Simulation summary

crystal  symmetry  method  enthalpy of formation [eV/atom]
NaV2O4  Pnma  r²SCAN+U  -2.4
Cu5Si2S  I4/mmm, #139  r2SCAN meta-GGA  0.1
Y2Zn2Se5  Pmn21  r²SCAN+rVV10  -1.5
Co4BaN2  C2/m, #12  r2SCAN meta-GGA  -0.2
WAlLa2N5  P1, #1  r2SCAN meta-GGA  -1.4
TiAlYSrO6  P2_1, #4  r2SCAN meta-GGA  -3.5
VTaO3F4  Pm, #6  r2SCAN meta-GGA  -3.0
ScPdB  Cmmm  r2SCAN meta-GGA  -0.8
Pa2RbCsTe6  Fm-3m, #225  r²SCAN+rVV10  -1.1
NiP2Se7  P-1, #2  r²SCAN+rVV10  -0.1
Al2NdLaO6  P4/nbm, #125  r2SCAN meta-GGA  -3.6
AuGeSe3  P2_1/m, #11  r²SCAN+rVV10  -0.2